When ScPd2Ag (space group P4/mmm) is calculated with PET-OMat-S (machine-learned potential), the elastic stiffness c44 is 67.90 GPa, the Poisson's ratio (Voigt–Reuss–Hill average) is 0.322, the longitudinal sound speed in the polycrystalline material is 4.628 km/s, the isotropic aggregate VS is 2.374 km/s and the elastic-constant Debye temperature TD is 309.9 K. We ran r2SCAN on copper cadmium titanium sulfide (Cu2CdTiS4) (space group I-42m, #121) (-0.5% [100] uniaxial strain) (remark: doubtful) and found that its direction-averaged optical dielectric constant is 9.590 and its n_avg (long-wavelength limit, mean over directions) is 3.097.